Simulation summary

r²SCAN predicts that DyAgZrS4 (space group Imma) has an average volume of silver atoms by Bader partitioning of 23.0 Å3, an average volume of dysprosium atoms by Bader partitioning of 15.6 Å3, an average volume of zirconium atoms by Bader partitioning of 12.6 Å3 and an average volume of sulfur atoms by Bader partitioning of 28.5 Å3.

r²SCAN predicts that Li2CeMgSe4 (space group P2/m) has an average volume of lithium atoms by Bader partitioning of 4.0 Å3, an average volume of cerium atoms by Bader partitioning of 19.0 Å3, an average volume of magnesium atoms by Bader partitioning of 6.3 Å3 and an average volume of selenium atoms by Bader partitioning of 36.3 Å3.

r²SCAN predicts that HfFe4Zn (space group F-43m) has an average volume of hafnium atoms by Bader partitioning of 13.8 Å3, an average volume of iron atoms by Bader partitioning of 13.4 Å3 and an average volume of zinc atoms by Bader partitioning of 14.1 Å3.

r²SCAN+rVV10 gives C17H15BrF3NO3 (space group P21) an average volume of carbon atoms by Bader partitioning of 9.5 Å3, an average volume of hydrogen atoms by Bader partitioning of 6.1 Å3, an average volume of oxygen atoms by Bader partitioning of 17.2 Å3, an average volume of nitrogen atoms by Bader partitioning of 6.6 Å3, an average volume of bromine atoms by Bader partitioning of 36.4 Å3 and an average volume of fluorine atoms by Bader partitioning of 15.4 Å3.

r²SCAN predicts that SrGd2O4 (space group Pnma) has an average volume of strontium atoms by Bader partitioning of 16.6 Å3, an average volume of gadolinium atoms by Bader partitioning of 14.6 Å3 and an average volume of oxygen atoms by Bader partitioning of 15.0 Å3.

r²SCAN predicts that Y3PtAgAuIn3 (space group P-6) has an average volume of yttrium atoms by Bader partitioning of 15.9 Å3, an average volume of platinum atoms by Bader partitioning of 29.3 Å3, an average volume of silver atoms by Bader partitioning of 22.8 Å3, an average volume of gold atoms by Bader partitioning of 30.0 Å3 and an average volume of indium atoms by Bader partitioning of 24.1 Å3.

r²SCAN+rVV10 gives Ag2ZrI8 (space group C2/m) an average volume of silver atoms by Bader partitioning of 21.8 Å3, an average volume of zirconium atoms by Bader partitioning of 14.4 Å3 and an average volume of iodine atoms by Bader partitioning of 45.9 Å3.

r²SCAN predicts that YCuSeS (space group P3m1) has an average volume of yttrium atoms by Bader partitioning of 14.7 Å3, an average volume of copper atoms by Bader partitioning of 14.6 Å3, an average volume of selenium atoms by Bader partitioning of 28.1 Å3 and an average volume of sulfur atoms by Bader partitioning of 29.9 Å3.

r²SCAN predicts that Ti4C2SbAs (space group P-6m2) has an average volume of titanium atoms by Bader partitioning of 9.3 Å3, an average volume of carbon atoms by Bader partitioning of 14.0 Å3, an average volume of antimony atoms by Bader partitioning of 26.0 Å3 and an average volume of arsenic atoms by Bader partitioning of 21.2 Å3.

r²SCAN+U predicts that V(BF4)2 (space group C2/c) has an average volume of vanadium atoms by Bader partitioning of 10.7 Å3, an average volume of boron atoms by Bader partitioning of 1.0 Å3 and an average volume of fluorine atoms by Bader partitioning of 15.0 Å3.

r²SCAN predicts that YMnSn2 (space group Pbam) has an average volume of yttrium atoms by Bader partitioning of 17.1 Å3, an average volume of manganese atoms by Bader partitioning of 15.5 Å3 and an average volume of tin atoms by Bader partitioning of 30.0 Å3.

r²SCAN+rVV10 gives Sr2SnN (space group Cmcm) an average volume of strontium atoms by Bader partitioning of 20.0 Å3, an average volume of tin atoms by Bader partitioning of 40.0 Å3 and an average volume of nitrogen atoms by Bader partitioning of 20.8 Å3.